Relaxed structures from a DFT study of Ca on Ga's site at the threading edge (a-type) dislocation in GaN (P63mc)

They can include metastable forms and reference structures, such as a clean host or a free molecule. Learned potentials proposed many of the starting structures, and made any amorphous part.

The defect in the dipole's cell (CaGa339N340, charge -1), relaxed in r2SCAN:
680
Lattice="27.1054 0 -0.0001 1.511 27.6512 -0.0001 0 0 10.3674" pbc="T T T"
Ga 12.82 1.768 0
Ga 26.26 1.765 -0.001
Ga 2.563 1.941 -0.001
Ga 9.429 1.945 0
Ga 4.126 4.74 0.002
Ga 7.869 4.752 0.003
Ga 19.523 7.013 0
Ga 22.721 7.04 -0.001
Ga 16.336 7.071 -0.001
Ga 17.973 9.806 0.003
Ga 21.073 9.776 0.003
Ga 14.91 9.939 0.003
Ga 24.164 9.857 0.004
Ga 11.894 10.124 0.003
Ga 27.193 10.054 0.003
Ga 8.967 10.412 -0.001
Ga 19.516 12.546 0.004
Ga 22.576 12.571 0.003
Ga 16.493 12.69 0.002
Ga 25.583 12.774 0.002
Ga 13.496 12.888 0.002
Ga 1.44 13.063 0.001
Ga 10.523 13.118 0.003
Ga 4.448 13.267 0.002
Ga 7.511 13.284 0.002
Ga 21.034 15.262 0
Ga 18.046 15.422 0.001
Ga 24.012 15.478 0
Ga 15.069 15.654 0.001
Ga 26.975 15.773 0
Ga 12.073 15.855 0.004
Ga 2.891 15.975 0.003
Ga 9.041 16.01 0.005
Ga 5.964 16.054 0.004
Ga 19.643 18.091 0
Ga 16.715 18.406 0.006
Ga 25.325 18.484 0.001
Ga 13.688 18.595 0.003
Ga 1.268 18.685 0.003
Ga 10.614 18.741 0.004
Ga 4.374 18.795 0.003
Ga 7.501 18.813 0.004
Ga 15.547 21.275 0.002
Ga 9.109 21.539 0
Ga 5.889 21.557 0
Ga 17.454 23.908 0.002
Ga 14.123 24.069 0.003
Ga 19.353 26.475 0.002
Ga 22.751 26.519 -0.001
Ga 15.936 26.663 0.006
Ga 12.552 26.836 0
N 17.976 9.812 1.948
N 21.077 9.781 1.947
N 14.904 9.947 1.95
N 24.17 9.864 1.947
N 11.875 10.136 1.948
N 27.211 10.063 1.945
N 3.035 10.381 1.927
N 8.94 10.415 1.928
N 5.987 10.65 1.904
N 19.523 12.557 1.939
N 22.572 12.583 1.938
N 16.497 12.694 1.943
N 25.578 12.784 1.941
N 13.5 12.9 1.946
N 1.434 13.071 1.939
N 10.527 13.128 1.942
N 4.435 13.294 1.933
N 7.522 13.311 1.933
N 21.037 15.287 1.92
N 18.038 15.413 1.932
N 24.016 15.484 1.932
N 15.064 15.655 1.943
N 26.972 15.786 1.941
N 12.075 15.867 1.945
N 2.883 15.99 1.941
N 9.049 16.025 1.943
N 5.965 16.066 1.943
N 19.576 18.069 1.91
N 22.476 18.153 1.911
N 16.649 18.38 1.939
N 25.367 18.5 1.935
N 13.66 18.604 1.945
N 1.286 18.694 1.943
N 10.606 18.749 1.947
N 4.38 18.8 1.946
N 7.501 18.817 1.948
N 18.469 20.956 1.859
N 23.48 21.182 1.928
N 26.595 21.343 1.945
N 21.415 23.792 1.893
N 17.274 23.96 1.903
N 19.53 1.531 1.964
N 16.199 1.581 1.965
N 22.888 1.608 1.963
N 26.27 1.745 1.963
N 12.808 1.76 1.965
N 2.57 1.921 1.967
N 9.418 1.931 1.968
N 5.997 2.094 1.974
N 17.885 4.278 1.96
N 21.17 4.269 1.961
N 14.59 4.367 1.963
N 24.487 4.354 1.961
N 0.741 4.508 1.964
N 11.24 4.539 1.966
N 4.173 4.715 1.973
N 7.818 4.729 1.974
N 19.525 7.01 1.955
N 22.736 7.036 1.956
N 16.324 7.071 1.956
N 13.122 7.207 1.958
N 25.961 7.156 1.956
N 2.096 7.37 1.954
N 9.891 7.411 1.956
N 5.211 7.8 1.954
N 6.779 7.807 1.955
N 15.436 21.284 1.951
N 12.283 21.441 1.951
N 2.685 21.484 1.951
N 9.098 21.535 1.953
N 5.895 21.551 1.953
N 24.669 23.928 1.958
N 14.064 24.066 1.96
N 27.995 24.093 1.956
N 4.21 24.23 1.958
N 10.781 24.214 1.959
N 7.501 24.272 1.959
N 19.368 26.419 1.974
N 22.793 26.535 1.966
N 15.904 26.677 1.966
N 26.18 26.664 1.961
N 2.461 26.828 1.962
N 12.538 26.823 1.963
N 5.836 26.975 1.965
N 9.175 26.974 1.966
Ca 19.294 22.968 2.446
Ga 19.859 19.908 2.488
Ga 22.106 19.998 2.486
Ga 17.858 0.643 2.586
Ga 21.226 0.711 2.593
Ga 14.463 0.84 2.595
Ga 24.606 0.844 2.591
Ga 0.9 1.011 2.593
Ga 11.082 1.006 2.593
Ga 4.313 1.177 2.591
Ga 7.681 1.175 2.591
Ga 16.225 3.427 2.592
Ga 19.522 3.377 2.591
Ga 22.845 3.443 2.593
Ga 12.88 3.592 2.594
Ga 26.197 3.579 2.593
Ga 2.49 3.759 2.598
Ga 9.499 3.77 2.598
Ga 5.998 3.971 2.598
Ga 17.911 6.119 2.594
Ga 21.137 6.109 2.593
Ga 14.689 6.21 2.593
Ga 24.38 6.189 2.594
Ga 0.533 6.342 2.593
Ga 11.449 6.376 2.594
Ga 3.819 6.537 2.595
Ga 8.175 6.553 2.596
Ga 19.519 8.848 2.596
Ga 16.402 8.912 2.597
Ga 22.649 8.873 2.597
Ga 13.323 9.05 2.598
Ga 25.758 8.99 2.598
Ga 1.699 9.194 2.599
Ga 10.289 9.242 2.6
Ga 4.609 9.555 2.593
Ga 7.376 9.569 2.593
Ga 17.977 11.646 2.596
Ga 21.055 11.611 2.595
Ga 24.129 11.696 2.596
Ga 14.941 11.79 2.596
Ga 27.147 11.905 2.595
Ga 11.939 11.987 2.596
Ga 3.003 12.201 2.595
Ga 8.968 12.236 2.596
Ga 5.984 12.406 2.595
Ga 19.508 14.378 2.591
Ga 22.573 14.401 2.592
Ga 16.491 14.529 2.593
Ga 25.574 14.618 2.591
Ga 13.51 14.748 2.594
Ga 1.433 14.902 2.594
Ga 10.52 14.961 2.595
Ga 4.442 15.098 2.597
Ga 7.5 15.116 2.597
Ga 21.042 17.086 2.578
Ga 18.045 17.237 2.584
Ga 24.002 17.309 2.584
Ga 15.099 17.5 2.593
Ga 26.933 17.623 2.591
Ga 12.098 17.707 2.593
Ga 2.858 17.813 2.594
Ga 9.041 17.85 2.595
Ga 5.946 17.888 2.595
Ga 16.92 20.211 2.58
Ga 25.084 20.318 2.58
Ga 13.825 20.441 2.586
Ga 1.122 20.518 2.585
Ga 4.307 20.627 2.59
Ga 7.496 20.647 2.591
Ga 10.673 20.581 2.59
Ga 23.024 22.985 2.576
Ga 15.701 23.121 2.577
Ga 26.368 23.165 2.583
Ga 2.58 23.314 2.587
Ga 12.4 23.275 2.587
Ga 5.866 23.385 2.589
Ga 9.132 23.37 2.589
Ga 21.147 25.575 2.581
Ga 17.544 25.706 2.584
Ga 24.519 25.754 2.583
Ga 14.191 25.894 2.585
Ga 27.907 25.922 2.588
Ga 4.177 26.068 2.589
Ga 7.507 26.114 2.59
Ga 10.831 26.053 2.589
N 17.915 6.125 4.547
N 21.131 6.117 4.547
N 14.712 6.212 4.547
N 24.354 6.191 4.546
N 0.451 6.332 4.543
N 11.533 6.363 4.544
N 3.562 6.495 4.524
N 8.437 6.51 4.525
N 19.517 8.842 4.541
N 16.403 8.902 4.541
N 22.644 8.867 4.54
N 13.339 9.036 4.54
N 25.742 8.977 4.538
N 1.66 9.174 4.534
N 10.33 9.219 4.536
N 4.536 9.541 4.505
N 7.45 9.554 4.506
N 17.966 11.628 4.535
N 21.055 11.596 4.534
N 24.138 11.678 4.534
N 14.934 11.774 4.538
N 27.154 11.888 4.535
N 11.936 11.968 4.539
N 3 12.195 4.526
N 8.973 12.229 4.528
N 5.985 12.37 4.515
N 19.497 14.348 4.523
N 22.586 14.373 4.523
N 16.487 14.518 4.532
N 25.585 14.603 4.53
N 13.506 14.733 4.539
N 1.44 14.891 4.533
N 10.513 14.949 4.536
N 4.448 15.081 4.531
N 7.493 15.098 4.532
N 21.037 17.015 4.494
N 18.075 17.237 4.515
N 23.986 17.297 4.513
N 15.13 17.5 4.538
N 26.92 17.612 4.534
N 12.104 17.696 4.54
N 2.854 17.804 4.537
N 9.039 17.84 4.54
N 5.943 17.88 4.538
N 20.232 19.857 4.543
N 21.805 19.88 4.532
N 24.946 20.306 4.537
N 13.88 20.437 4.546
N 28.185 20.519 4.544
N 4.294 20.631 4.545
N 7.495 20.649 4.546
N 10.687 20.581 4.547
N 17.854 0.694 4.554
N 21.214 0.715 4.56
N 14.47 0.854 4.559
N 24.601 0.865 4.555
N 0.897 1.038 4.557
N 11.084 1.029 4.559
N 4.317 1.209 4.562
N 7.676 1.206 4.562
N 19.525 3.397 4.553
N 16.222 3.45 4.554
N 22.839 3.455 4.554
N 12.889 3.603 4.555
N 26.186 3.596 4.554
N 2.476 3.773 4.561
N 9.513 3.781 4.563
N 5.998 4.03 4.575
N 17.111 20.238 4.55
N 22.905 22.97 4.564
N 15.766 23.124 4.561
N 26.328 23.173 4.552
N 2.569 23.33 4.55
N 12.421 23.286 4.553
N 5.864 23.399 4.55
N 9.136 23.382 4.551
N 21.062 25.588 4.566
N 17.599 25.737 4.56
N 24.495 25.767 4.553
N 14.2 25.917 4.553
N 27.9 25.946 4.553
N 4.178 26.094 4.555
N 7.506 26.135 4.555
N 10.829 26.076 4.556
N 19.23 22.955 4.769
Ga 4.884 7.718 5.089
Ga 7.11 7.729 5.091
Ga 19.527 1.549 5.18
Ga 16.195 1.603 5.181
Ga 22.874 1.613 5.183
Ga 12.821 1.766 5.184
Ga 26.259 1.764 5.183
Ga 2.562 1.941 5.184
Ga 9.429 1.945 5.184
Ga 5.999 2.123 5.181
Ga 17.886 4.288 5.182
Ga 21.166 4.282 5.182
Ga 14.597 4.378 5.181
Ga 24.473 4.363 5.182
Ga 0.717 4.517 5.179
Ga 11.265 4.542 5.18
Ga 4.126 4.739 5.186
Ga 7.869 4.752 5.187
Ga 19.524 7.013 5.184
Ga 22.721 7.04 5.183
Ga 16.336 7.071 5.183
Ga 13.169 7.204 5.181
Ga 25.913 7.155 5.182
Ga 1.947 7.36 5.182
Ga 10.043 7.398 5.183
Ga 17.973 9.806 5.187
Ga 21.073 9.776 5.187
Ga 14.91 9.939 5.187
Ga 24.164 9.857 5.188
Ga 11.894 10.124 5.187
Ga 27.193 10.054 5.187
Ga 3.011 10.38 5.182
Ga 8.967 10.412 5.183
Ga 5.988 10.575 5.171
Ga 19.516 12.546 5.187
Ga 22.576 12.572 5.187
Ga 16.493 12.69 5.186
Ga 25.583 12.775 5.185
Ga 13.497 12.889 5.187
Ga 1.44 13.063 5.185
Ga 10.523 13.118 5.187
Ga 4.448 13.267 5.186
Ga 7.511 13.284 5.186
Ga 21.033 15.263 5.184
Ga 18.046 15.422 5.184
Ga 24.011 15.479 5.182
Ga 15.071 15.656 5.186
Ga 26.974 15.773 5.184
Ga 12.074 15.856 5.187
Ga 2.89 15.975 5.187
Ga 9.041 16.01 5.189
Ga 5.964 16.054 5.188
Ga 19.639 18.097 5.177
Ga 22.407 18.127 5.175
Ga 16.721 18.412 5.183
Ga 25.323 18.485 5.184
Ga 13.691 18.598 5.186
Ga 1.267 18.685 5.186
Ga 10.616 18.742 5.188
Ga 4.373 18.795 5.187
Ga 7.501 18.813 5.188
Ga 18.847 21.13 5.214
Ga 23.214 21.145 5.169
Ga 15.562 21.282 5.172
Ga 26.505 21.336 5.177
Ga 12.328 21.442 5.183
Ga 2.656 21.489 5.182
Ga 9.111 21.539 5.184
Ga 5.89 21.557 5.184
Ga 21.028 23.698 5.227
Ga 17.545 23.882 5.211
Ga 24.568 23.921 5.182
Ga 14.139 24.07 5.179
Ga 27.963 24.106 5.182
Ga 4.203 24.245 5.182
Ga 10.803 24.224 5.183
Ga 7.506 24.285 5.183
Ga 19.354 26.479 5.168
Ga 22.741 26.502 5.179
Ga 15.94 26.654 5.181
Ga 26.156 26.675 5.182
Ga 2.452 26.849 5.183
Ga 12.554 26.834 5.183
Ga 5.839 26.996 5.182
Ga 9.177 26.992 5.182
N 19.528 1.531 7.147
N 16.197 1.583 7.148
N 22.875 1.588 7.148
N 12.815 1.747 7.149
N 26.264 1.739 7.147
N 17.885 4.277 7.144
N 21.17 4.268 7.144
N 24.482 4.346 7.145
N 14.59 4.367 7.146
N 0.739 4.505 7.148
N 11.243 4.535 7.15
N 19.526 7.01 7.139
N 22.736 7.035 7.139
N 16.324 7.071 7.14
N 13.122 7.207 7.142
N 25.959 7.154 7.14
N 2.095 7.369 7.138
N 9.892 7.41 7.14
N 5.211 7.799 7.138
N 6.779 7.807 7.139
N 17.976 9.813 7.132
N 21.077 9.781 7.131
N 14.904 9.948 7.134
N 24.17 9.864 7.131
N 11.876 10.138 7.132
N 27.21 10.062 7.129
N 3.035 10.381 7.111
N 8.941 10.415 7.112
N 5.987 10.65 7.088
N 19.523 12.559 7.122
N 22.57 12.585 7.122
N 16.499 12.698 7.127
N 25.578 12.782 7.124
N 13.503 12.905 7.131
N 1.434 13.071 7.123
N 10.528 13.129 7.125
N 4.436 13.294 7.117
N 7.523 13.311 7.117
N 21.033 15.293 7.105
N 18.04 15.422 7.116
N 24.018 15.479 7.115
N 15.073 15.671 7.128
N 26.971 15.786 7.125
N 12.079 15.871 7.129
N 2.883 15.99 7.125
N 9.051 16.026 7.127
N 5.966 16.067 7.126
N 19.565 18.1 7.091
N 22.481 18.135 7.088
N 16.676 18.42 7.119
N 25.364 18.5 7.12
N 13.67 18.611 7.128
N 1.285 18.696 7.126
N 4.38 18.8 7.13
N 7.504 18.818 7.132
N 10.612 18.751 7.131
N 23.473 21.173 7.099
N 15.464 21.29 7.121
N 26.588 21.343 7.128
N 12.298 21.443 7.135
N 2.682 21.485 7.134
N 9.104 21.535 7.137
N 5.896 21.551 7.137
N 24.594 23.912 7.143
N 14.115 24.062 7.14
N 27.975 24.089 7.141
N 4.205 24.228 7.142
N 10.797 24.212 7.143
N 7.504 24.271 7.143
N 19.357 26.454 7.144
N 22.743 26.476 7.148
N 15.931 26.639 7.145
N 26.163 26.65 7.146
N 2.455 26.823 7.146
N 12.548 26.816 7.147
N 5.835 26.974 7.149
N 9.178 26.971 7.15
N 2.568 1.919 7.151
N 9.421 1.927 7.152
N 5.997 2.092 7.158
N 4.172 4.714 7.157
N 7.819 4.728 7.158
N 18.564 21.134 7.155
N 21.079 23.651 7.206
N 17.485 23.883 7.187
Ga 19.902 19.925 7.69
Ga 22.131 19.969 7.665
Ga 17.857 0.659 7.774
Ga 21.208 0.68 7.771
Ga 14.472 0.822 7.775
Ga 24.599 0.834 7.775
Ga 0.897 1.008 7.776
Ga 11.085 1.001 7.777
Ga 4.313 1.175 7.774
Ga 7.682 1.173 7.775
Ga 16.222 3.429 7.776
Ga 19.525 3.376 7.776
Ga 22.839 3.431 7.775
Ga 12.883 3.585 7.777
Ga 26.194 3.574 7.777
Ga 2.488 3.757 7.781
Ga 9.501 3.768 7.782
Ga 5.998 3.97 7.782
Ga 17.911 6.118 7.777
Ga 21.137 6.108 7.777
Ga 14.688 6.21 7.777
Ga 24.378 6.185 7.777
Ga 0.532 6.34 7.776
Ga 11.45 6.374 7.777
Ga 3.819 6.536 7.778
Ga 8.176 6.552 7.78
Ga 19.519 8.848 7.78
Ga 16.402 8.912 7.781
Ga 22.649 8.873 7.78
Ga 25.757 8.988 7.782
Ga 13.323 9.051 7.782
Ga 1.699 9.193 7.783
Ga 10.29 9.242 7.783
Ga 4.609 9.555 7.777
Ga 7.376 9.569 7.777
Ga 17.977 11.647 7.78
Ga 21.055 11.611 7.779
Ga 24.128 11.697 7.779
Ga 14.942 11.793 7.78
Ga 27.148 11.904 7.778
Ga 11.942 11.99 7.779
Ga 3.004 12.201 7.779
Ga 8.969 12.236 7.779
Ga 5.984 12.406 7.779
Ga 19.507 14.379 7.776
Ga 22.57 14.404 7.775
Ga 16.493 14.534 7.776
Ga 25.576 14.615 7.775
Ga 13.516 14.756 7.777
Ga 1.433 14.902 7.777
Ga 10.523 14.963 7.779
Ga 4.442 15.098 7.78
Ga 7.502 15.116 7.781
Ga 21.033 17.095 7.757
Ga 18.049 17.246 7.77
Ga 24.005 17.301 7.769
Ga 15.118 17.521 7.774
Ga 26.933 17.623 7.775
Ga 12.105 17.711 7.777
Ga 2.858 17.814 7.778
Ga 5.948 17.889 7.779
Ga 9.045 17.851 7.779
Ga 16.95 20.249 7.764
Ga 25.082 20.318 7.765
Ga 13.843 20.446 7.768
Ga 1.119 20.52 7.769
Ga 4.306 20.628 7.773
Ga 7.499 20.648 7.775
Ga 10.682 20.583 7.773
Ga 19.147 22.907 7.803
Ga 22.941 22.939 7.757
Ga 15.738 23.108 7.763
Ga 26.337 23.161 7.762
Ga 2.571 23.314 7.769
Ga 12.423 23.275 7.769
Ga 5.866 23.385 7.772
Ga 9.14 23.37 7.772
Ga 21.053 25.555 7.767
Ga 17.595 25.717 7.775
Ga 24.493 25.739 7.77
Ga 14.203 25.89 7.774
Ga 27.899 25.918 7.772
Ga 4.174 26.067 7.773
Ga 7.508 26.113 7.773
Ga 10.836 26.051 7.773
N 17.854 0.693 9.744
N 21.217 0.721 9.736
N 14.469 0.856 9.738
N 24.602 0.867 9.737
N 0.898 1.038 9.74
N 11.083 1.03 9.741
N 4.317 1.209 9.745
N 7.675 1.207 9.746
N 19.525 3.398 9.737
N 16.222 3.45 9.738
N 22.84 3.458 9.735
N 12.889 3.605 9.738
N 26.187 3.596 9.737
N 2.476 3.773 9.745
N 9.513 3.781 9.746
N 17.915 6.125 9.731
N 21.131 6.117 9.731
N 14.712 6.212 9.73
N 24.354 6.192 9.729
N 0.451 6.332 9.726
N 11.533 6.363 9.727
N 3.562 6.495 9.707
N 8.437 6.511 9.708
N 19.517 8.842 9.724
N 16.403 8.902 9.724
N 22.644 8.867 9.724
N 13.339 9.036 9.724
N 25.742 8.977 9.721
N 1.66 9.174 9.718
N 10.329 9.219 9.72
N 4.536 9.541 9.689
N 7.45 9.554 9.689
N 17.966 11.628 9.719
N 21.055 11.596 9.718
N 24.138 11.678 9.717
N 14.934 11.774 9.721
N 27.154 11.888 9.719
N 11.936 11.968 9.722
N 3 12.195 9.71
N 8.973 12.229 9.711
N 5.985 12.37 9.699
N 19.496 14.348 9.707
N 22.587 14.372 9.706
N 16.487 14.518 9.715
N 25.585 14.603 9.714
N 13.505 14.732 9.721
N 1.44 14.891 9.716
N 10.513 14.948 9.719
N 4.448 15.081 9.714
N 7.493 15.098 9.715
N 21.039 17.013 9.674
N 18.075 17.24 9.7
N 23.987 17.295 9.698
N 15.128 17.498 9.718
N 26.921 17.611 9.717
N 12.103 17.695 9.723
N 2.855 17.804 9.72
N 9.038 17.84 9.723
N 5.943 17.88 9.722
N 20.241 19.847 9.719
N 21.817 19.877 9.718
N 17.074 20.225 9.704
N 24.948 20.306 9.722
N 13.873 20.435 9.728
N 28.186 20.519 9.727
N 4.294 20.631 9.728
N 7.494 20.649 9.729
N 10.685 20.58 9.729
N 22.941 22.956 9.712
N 15.731 23.109 9.719
N 26.333 23.172 9.728
N 2.57 23.33 9.732
N 12.416 23.286 9.732
N 5.864 23.399 9.733
N 9.135 23.382 9.733
N 21.066 25.617 9.731
N 17.598 25.758 9.733
N 24.497 25.769 9.738
N 14.199 25.917 9.74
N 27.901 25.947 9.736
N 4.178 26.094 9.738
N 7.506 26.135 9.738
N 10.828 26.077 9.739
N 5.998 4.031 9.758
N 19.207 22.942 9.81
Ga 4.884 7.718 10.273
Ga 7.11 7.729 10.274
Ga 19.528 1.55 10.365
Ga 16.194 1.602 10.366
Ga 22.876 1.618 10.365
Ga 5.999 2.123 10.365
Ga 17.886 4.288 10.365
Ga 21.167 4.282 10.366
Ga 14.597 4.378 10.365
Ga 24.474 4.365 10.364
Ga 0.718 4.518 10.363
Ga 11.265 4.543 10.363
Ga 13.169 7.204 10.365
Ga 25.914 7.155 10.365
Ga 1.947 7.36 10.366
Ga 10.043 7.398 10.366
Ga 3.011 10.38 10.366
Ga 5.988 10.575 10.355
Ga 22.408 18.125 10.365
Ga 18.795 21.074 10.36
Ga 23.221 21.14 10.365
Ga 26.508 21.336 10.363
Ga 12.323 21.441 10.366
Ga 2.657 21.489 10.366
Ga 21.174 23.746 10.354
Ga 24.59 23.923 10.365
Ga 27.968 24.106 10.363
Ga 4.204 24.246 10.365
Ga 10.799 24.225 10.366
Ga 7.505 24.285 10.366
Ga 26.16 26.678 10.366
Ga 2.454 26.85 10.366
Ga 5.839 26.997 10.366
Ga 9.177 26.992 10.366
